DFT results

When As on Si's site next to C on O's site in α-quartz SiO2 [P3221] (charge 0, spin 1/2, about C1 symmetry, nucleus: O with 2 Si at 1.60 to 1.61 Å, 2.87 Å from the atom with the most spin) is calculated with PBEsol on HSE06 geometries, the isotropic ¹⁷O hyperfine coupling a is -3.22 MHz, the axial ¹⁷O hyperfine coupling b (A∥ = a + 2b) is -3.68 MHz, the quadrupole coupling eQVzz/h of ¹⁷O is -4.52 MHz and the net spin on the atom (in its Voronoi cell) is 0.023 electrons.

We ran DD-PBE0 on HSE06 geometries on interstitial Ni (Ni_i) in monoclinic HfO2 (charge -1, spin 1/2, about C1 symmetry, nucleus: O with 1 Ni at 1.99 Å and 3 Hf at 2.12 to 2.16 Å, 1.99 Å from the atom with the most spin) (remark: this charge is never the stable one) and found that its isotropic ¹⁷O hyperfine coupling a is -2.90 MHz, its axial ¹⁷O hyperfine coupling b (A∥ = a + 2b) is -1.59 MHz, its quadrupole coupling eQVzz/h of ¹⁷O is -1.87 MHz and its net spin on the atom (in its Voronoi cell) is 0.005 electrons.